{"compound": "La2Ni4AuGe3", "space_group": "P-4m2", "method": "r2SCAN meta-GGA", "absorption cross section per unit volume of a small sphere in water from 400 to 700 nm [μm²/μm³]": 21, "absorption cross section per unit volume of a small sphere in water from 700 to 1350 nm [μm²/μm³]": 6.6}
{"compound": "Ba2NiZn3Ge4", "space_group": "P-4m2", "method": "r2SCAN meta-GGA", "absorption cross section per unit volume of a small sphere in water from 400 to 700 nm [μm²/μm³]": 19, "absorption cross section per unit volume of a small sphere in water from 700 to 1350 nm [μm²/μm³]": 6.9}
{"compound": "Fe", "space_group": "Fd-3m", "method": "r2SCAN meta-GGA", "absorption cross section per unit volume of a small sphere in water from 400 to 700 nm [μm²/μm³]": 15, "absorption cross section per unit volume of a small sphere in water from 700 to 1350 nm [μm²/μm³]": 4.7}
{"compound": "Sc5Ni2Pt", "space_group": "I4/mcm", "method": "r2SCAN meta-GGA", "absorption cross section per unit volume of a small sphere in water from 400 to 700 nm [μm²/μm³]": 17, "absorption cross section per unit volume of a small sphere in water from 700 to 1350 nm [μm²/μm³]": 6.1}
{"compound": "LaPd8Cu4 intermetallic", "space_group": "I4/mmm, No. 139", "method": "r2SCAN meta-GGA", "absorption cross section per unit volume of a small sphere in water from 400 to 700 nm [μm²/μm³]": 15, "absorption cross section per unit volume of a small sphere in water from 700 to 1350 nm [μm²/μm³]": 5.3}
{"compound": "Ca2Ag3In2 intermetallic", "space_group": "C2/m, No. 12", "method": "r2SCAN meta-GGA", "absorption cross section per unit volume of a small sphere in water from 400 to 700 nm [μm²/μm³]": 28, "absorption cross section per unit volume of a small sphere in water from 700 to 1350 nm [μm²/μm³]": 3.5}
{"compound": "calcium palladium silicide (CaPd2Si)", "space_group": "Pnma, No. 62", "method": "r2SCAN meta-GGA", "absorption cross section per unit volume of a small sphere in water from 400 to 700 nm [μm²/μm³]": 20, "absorption cross section per unit volume of a small sphere in water from 700 to 1350 nm [μm²/μm³]": 7.2}
{"compound": "hafnium molybdenum carbide (HfMoC2)", "space_group": "R3m, No. 160", "method": "r2SCAN meta-GGA", "absorption cross section per unit volume of a small sphere in water from 400 to 700 nm [μm²/μm³]": 6.7, "absorption cross section per unit volume of a small sphere in water from 700 to 1350 nm [μm²/μm³]": 1.1}
{"compound": "Ba2CuAu3Sn4 intermetallic", "space_group": "P-4m2, No. 115", "method": "r2SCAN meta-GGA", "absorption cross section per unit volume of a small sphere in water from 400 to 700 nm [μm²/μm³]": 20, "absorption cross section per unit volume of a small sphere in water from 700 to 1350 nm [μm²/μm³]": 7.1}
{"compound": "Nb5Ag intermetallic", "space_group": "Cmmm, No. 65", "method": "r2SCAN meta-GGA", "absorption cross section per unit volume of a small sphere in water from 400 to 700 nm [μm²/μm³]": 12, "absorption cross section per unit volume of a small sphere in water from 700 to 1350 nm [μm²/μm³]": 3.1}
{"compound": "HfZr6Al intermetallic", "space_group": "P4/mmm, No. 123", "method": "r2SCAN meta-GGA", "absorption cross section per unit volume of a small sphere in water from 400 to 700 nm [μm²/μm³]": 15, "absorption cross section per unit volume of a small sphere in water from 700 to 1350 nm [μm²/μm³]": 4.1}
{"compound": "In8Bi3 intermetallic", "space_group": "C2/m, No. 12", "method": "r²SCAN+rVV10", "absorption cross section per unit volume of a small sphere in water from 400 to 700 nm [μm²/μm³]": 6.5, "absorption cross section per unit volume of a small sphere in water from 700 to 1350 nm [μm²/μm³]": 2.0}
{"compound": "Sr2PdCu6Si", "space_group": "R-3m", "method": "r2SCAN meta-GGA", "absorption cross section per unit volume of a small sphere in water from 400 to 700 nm [μm²/μm³]": 26, "absorption cross section per unit volume of a small sphere in water from 700 to 1350 nm [μm²/μm³]": 5.5}
{"compound": "hafnium vanadium silicide (Hf2V3Si4)", "space_group": "P21/c, No. 14", "method": "r2SCAN meta-GGA", "absorption cross section per unit volume of a small sphere in water from 400 to 700 nm [μm²/μm³]": 14, "absorption cross section per unit volume of a small sphere in water from 700 to 1350 nm [μm²/μm³]": 5.3}
{"compound": "Sn4BiSbTe2", "space_group": "P2/m", "method": "r²SCAN+rVV10", "absorption cross section per unit volume of a small sphere in water from 400 to 700 nm [μm²/μm³]": 7.4, "absorption cross section per unit volume of a small sphere in water from 700 to 1350 nm [μm²/μm³]": 2.3}
{"compound": "calcium palladium arsenide (Ca2Pd3As)", "space_group": "R-3m, No. 166", "method": "r2SCAN meta-GGA", "absorption cross section per unit volume of a small sphere in water from 400 to 700 nm [μm²/μm³]": 26, "absorption cross section per unit volume of a small sphere in water from 700 to 1350 nm [μm²/μm³]": 6.0}
{"compound": "barium rhodium niobium oxide (Ba4Rh3NbO12)", "space_group": "R-3m, No. 166", "method": "r2SCAN meta-GGA", "absorption cross section per unit volume of a small sphere in water from 400 to 700 nm [μm²/μm³]": 1.7, "absorption cross section per unit volume of a small sphere in water from 700 to 1350 nm [μm²/μm³]": 5.6}
{"compound": "Ti6PdPt", "space_group": "Pm-3", "method": "r2SCAN meta-GGA", "absorption cross section per unit volume of a small sphere in water from 400 to 700 nm [μm²/μm³]": 18, "absorption cross section per unit volume of a small sphere in water from 700 to 1350 nm [μm²/μm³]": 3.2}
{"compound": "V12CoSi3", "space_group": "Pmmm", "method": "r2SCAN meta-GGA", "absorption cross section per unit volume of a small sphere in water from 400 to 700 nm [μm²/μm³]": 11, "absorption cross section per unit volume of a small sphere in water from 700 to 1350 nm [μm²/μm³]": 3.0}
{"compound": "MoZn intermetallic", "space_group": "I4/mmm, No. 139", "method": "r2SCAN meta-GGA", "absorption cross section per unit volume of a small sphere in water from 400 to 700 nm [μm²/μm³]": 11, "absorption cross section per unit volume of a small sphere in water from 700 to 1350 nm [μm²/μm³]": 4.2}
{"compound": "Ca6RhAg2 intermetallic", "space_group": "P-62m, No. 189", "method": "r2SCAN meta-GGA", "absorption cross section per unit volume of a small sphere in water from 400 to 700 nm [μm²/μm³]": 39, "absorption cross section per unit volume of a small sphere in water from 700 to 1350 nm [μm²/μm³]": 5.8}
{"compound": "molybdenum nickel carbide (Mo4Ni2C)", "space_group": "Fd-3m, No. 227", "method": "r2SCAN meta-GGA", "absorption cross section per unit volume of a small sphere in water from 400 to 700 nm [μm²/μm³]": 9.1, "absorption cross section per unit volume of a small sphere in water from 700 to 1350 nm [μm²/μm³]": 3.0}
{"compound": "SrCa2Cu2", "space_group": "Cmc21", "method": "r²SCAN+rVV10", "absorption cross section per unit volume of a small sphere in water from 400 to 700 nm [μm²/μm³]": 49, "absorption cross section per unit volume of a small sphere in water from 700 to 1350 nm [μm²/μm³]": 5.3}
{"compound": "lanthanum yttrium iridium silicide (LaYIr4Si4)", "space_group": "P4/mmm, No. 123", "method": "r2SCAN meta-GGA", "absorption cross section per unit volume of a small sphere in water from 400 to 700 nm [μm²/μm³]": 16, "absorption cross section per unit volume of a small sphere in water from 700 to 1350 nm [μm²/μm³]": 5.7}